According to DFT-PBEsol, RbLiGa₂S₄ (I-4) ((100) biaxial strain, ε = +2%) has an average volume per atom of 24 A^3/atom. According to EAM (force field), Ti₈Mo₂NiPt (I4/mmm) ((100) biaxial strain, ε = +0.75%) has an elastic strain energy of 1.327 meV/atom and a ⟨σ_∥⟩ (tension positive) of 1.688 GPa.